Calculated properties

We ran PBE on B1 ZnO (under biaxial strain of +1.5% in the (001) plane) and found that its energy relative to the unstrained cell is 2.274 meV/atom and its mean in-plane stress, positive in tension is 2.423 GPa.
We ran WC on cubic ordered Al$_{0.25}$Ga$_{0.75}$N (No. 215) and found that its hole mass (harmonic mean over directions) is 0.455 m_e.
When monoclinic LiAgCS$_{3}$ (No. 9) is calculated with revPBE, the formation energy is -0.26 eV/atom.
When a sheet of GeSe (+0.75% uniaxial strain along a shortest lattice vector) is calculated with PBEsol, the transverse strain in the plane is -0.556 %.
We ran LDA on CuFeV4O12 (P-1) and found that its longest distance from O to its first shell of neighbours is 2.004 Å.
We ran PET-OMAD-S (machine-learned potential) on trigonal Cd$_{3}$SeTe$_{2}$ (No. 164) and found that its volume is 25.4 Å³/atom.
We ran MACE-MPA-0 (machine-learned potential) on rhombohedral NaLiTaNbO$_{6}$ (No. 146) and found that its formation energy is -2.71 eV/atom.
We ran PBE on rhombohedral Li$_{2}$NbAsO$_{6}$ (No. 148) (lattice parameters set to Li$_{2}$NbSbO$_{6}$ values) and found that its theoretical smallest direct gap is 2.267 eV.
When Rh5B4 (P63/mmc) (at 5 GPa) is calculated with PBE (remark: doubtful), the density of states within about 0.4 eV of the Fermi level is 0.327 states/eV per atom.
We ran LDA on Ga3B2N5 (I-4m2) (+4.5% shear strain between [001] and [110]) and found that its hole mass (harmonic mean over directions) is 0.518 m_e.
When TiSi (Cmmm) is calculated with r2SCAN, the density of states within about 0.2 eV of the Fermi level is 0.517 states/eV per atom.
We ran PBEsol on tetragonal LiCu$_{4}$PAs$_{2}$ (No. 123) (pressure: 4 GPa) and found that its lattice constant a is 3.670 Å, its lattice constant c is 10.60 Å, its density is 5.138 g/cm³, its mean distance to the nearest neighbour is 2.327 Å, its longest distance from As to its first shell of neighbours is 2.397 Å and its change in volume is -6.359 %.
When rhombohedral ordered Hf$_{0.5}$Zr$_{0.5}$C (No. 166) (pressure: 10 GPa) is calculated with rSCAN, the density of states within about 0.2 eV of the Fermi level is 0.128 states/eV per atom.
When hexagonal CoCu$_{2}$Sn (No. 187) is calculated with r2SCAN (remark: not the ground state; doubtful: the run may have ended in a false, metastable or unconverged electronic or spin state), the net magnetic moment is 0.52 μB/atom.
When tetragonal WS$_{3}$ (No. 113) (pressure: 0.5 GPa) is calculated with PBE+D3(BJ), the theoretical band gap is 0.54 eV.
We ran PBE on Be3ZnS2Se2 (R3m) and found that its hole mass (harmonic mean over directions) is 0.440 m_e.
When monoclinic MoMn$_{2}$BiO$_{8}$ (No. 12) is calculated with r2SCAN, the largest spin moment on one atom is 3.900 μB.
We ran PBEsol on orthorhombic ScPb$_{2}$TaO$_{6}$ (No. 38) (under biaxial strain of +1.2% in the (010) plane) and found that its theoretical band gap is 2.81 eV.
We ran PBEsol on an atomically thin sheet of SnSe (strained -2% along both in-plane axes) and found that its ionization energy is 3.99 eV.
When palmierite-type Ba$_{3}$Nb$_{2}$O$_{8}$ (No. 166) (+1.8% [0001]/[1-100] shear strain) is calculated with PBEsol, the energy relative to the unstrained cell is 0.367 meV/atom and the shear stress is 0.388 GPa.
We ran PBE on hexagonal TiWGe (No. 189) (pressure: 3 GPa) and found that its density of states within about 0.2 eV of the Fermi level is 0.875 states/eV per atom.
When cubic YF$_{3}$ (No. 221) is calculated with PET-OMAD-S (machine-learned potential), the bulk modulus is 75 GPa.
When Ta2O5 (Cmmm) (+0.8% biaxial strain in the (001) plane) is calculated with PET-OMAD-S (machine-learned potential) (remark: without LO-TO splitting), the highest zone-center phonon frequency is 795 cm-1.
We ran PBEsol on tetragonal Cd$_{2}$ZnS$_{3}$ (No. 119) (under uniaxial strain of +2% in the [100] direction) and found that its hole mass (harmonic mean over directions) is 0.313 m_e, its energy relative to the unstrained cell is 1.560 meV/atom and its uniaxial stress, positive in tension is 1.185 GPa.